Computed values

Formula, Space group, Case, Method, Remark, Substitution energy E_sub [eV]
cubic Al3Co2Si, "Fd-3m, cubic", "Pd incorporated on the Co sublattice, site fraction 1/8", DFT (LDA), doubtful: it includes the strain energy of another functional's geometry, 0.7
orthorhombic Co2BaS3, "Cmcm, orthorhombic", "As incorporated on the S sublattice (4-fold site), site fraction 1/12", hybrid DFT (HSE06), doubtful: it includes the strain energy of another functional's geometry, 2.1